DFT results

Crystal	Symmetry	System	Method	Remark	Result
tetragonal Ba2Nb5O9	#123	antimony atom occupying a niobium lattice site (Sb_Nb) (5-fold site), 1 in 10	r2SCAN+SOC	doubtful: it includes the strain energy of another functional's geometry	substitutional energy 5.25 eV
Fe4Pt3Co	P-1	-	DFT (r2SCAN)	-	cell parameter a 3.925 Å; unit-cell parameter b 4.503 Å; length of lattice vector c 7.014 Å; crystallographic density Dx 13.47 g cm⁻³; average nearest-neighbor distance 2.535 Å; average distance from Co to its 12 nearest neighbors 2.628 Å
cubic AuInSn	#216	gallium atom occupying an indium lattice site (Ga_In), 1 in 8	r2SCAN+D3(BJ)	doubtful	DOS near EF (about ±0.4 eV) 0.282 states/eV per atom
orthorhombic ordered Ti5Ge1.5Si1.5	#38	-	r2SCAN+SOC	-	DOS near EF (about ±0.4 eV) 0.651 states/eV per atom
rhombohedral Sc2NO	#166	-	hybrid DFT (HSE06)	-	DOS near EF (about ±0.4 eV) 0.214 states/eV per atom
InSbSe2	R-3m	-	PET-OMAD-S (machine-learned potential)	-	ΔHf -0.30 eV atom⁻¹
BaMnWO6	P312	neutral Ba interstitial, 27-atom cell	DD-RSH-CAM	-	computed largest spacing between adjacent energy levels near the Fermi level 4.272 eV; computed energy separation between the highest filled and lowest empty states 4.272 eV; M_tot per cell 11 Bohr magnetons; maximum atom-resolved spin moment 4.633 Bohr magnetons
tetragonal LaYAl2	#123	-	DFT (PBEsol)	without LO-TO splitting	highest-frequency Γ mode without LO–TO splitting 222 1/cm
tetragonal Ag12Ga3Sn	#123	lead atom occupying a gallium lattice site (Pb_Ga) (site 2 of 2), 1 in 6	r2SCAN+SOC	doubtful: it includes the strain energy of another functional's geometry	substitutional energy 0.52 eV
BaSrCa2Pt	P4/mmm	neutral B interstitial, 30-atom cell, from the pure elements	r2SCAN+rVV10	-	energy of formation 1.45 eV
Pd2Au5Zn	Pbam	-	HISS	-	DOS near EF (about ±0.4 eV) 0.204 states/eV per atom
cubic BaPtGe	#198	-	DFT (r2SCAN)	-	computed energy gap 0.00 eV
fcc Fe	-	platinum on a lattice site (Pt_Fe), 1 in 27	DFT (r2SCAN)	-	DOS near EF (about ±0.4 eV) 0.865 states/eV per atom; spin polarization near the Fermi level -67.71 %; M_tot per cell 74.74 Bohr magnetons; maximum atom-resolved spin moment 2.969 Bohr magnetons
orthorhombic NbPtGe(001) slab	#62	3.7 Å film	optB88-vdW	-	WF 4.35 eV
HfPtSi	Pnma	-	DFT-LDA	-	ΔHf -1.20 eV atom⁻¹
hexagonal HfPdNiAl	#186	neutral palladium antisite on the hafnium site (Pd_Hf), 32-atom cell, from the pure elements	DFT (r2SCAN)	-	energy of formation 1.97 eV
tetragonal SrLa4Se5(110) slab	#139	12.1 Å film	hybrid DFT (HSE06)	-	WF 2.29 eV
tetragonal TiPd3Zn2	#123	neutral titanium antisite on the zinc site (Ti_Zn), 24-atom cell	DFT (PBEsol)	-	DOS near EF (about ±0.4 eV) 0.635 states/eV per atom; spin polarization near the Fermi level 1.13 %; M_tot per cell 1.29 Bohr magnetons; maximum atom-resolved spin moment 0.303 Bohr magnetons
orthorhombic Np(001) slab	-	5.9 Å film	DFT (PBEsol)	-	surface formation energy 2.75 J/m2
tetragonal Hf2NbMn3	#123	-	DFT (PBEsol)	-	atomic volume 14.8 A^3/atom
hexagonal Nb2WCN2	#187	-	PET-MAD-S 1.6 (machine-learned potential)	-	atomic volume 10.9 A^3/atom
monoclinic Sb2AsS2	#12	chromium atom occupying an antimony lattice site (Cr_Sb) (3-fold site), 1 in 12	HISS	-	computed largest spacing between adjacent energy levels near the Fermi level 0.860 eV; computed energy separation between the highest filled and lowest empty states 0.860 eV; M_tot per cell 3 Bohr magnetons; maximum atom-resolved spin moment 3.204 Bohr magnetons
Ni5GeSi	P4/mmm	In substituting for Ge, 1 in 4	optB88-vdW	doubtful: it includes the strain energy of another functional's geometry	substitutional energy 0.54 eV
monoclinic ordered In0.75Ga0.25Se	#8	-	r2SCAN+D3(BJ)	-	cell parameter a 34.21 Å; unit-cell parameter b 3.948 Å; length of lattice vector c 6.855 Å; crystallographic density Dx 5.343 g cm⁻³; average nearest-neighbor distance 2.570 Å; conventional unit-cell parameter β 101.4 °